MN12-SX predicts that monoclinic Ag1 Al1 Cd2 Se4 (space group No. 8) (+3% uniaxial deformation along [100]) has a theoretical band gap of 1.14 eV.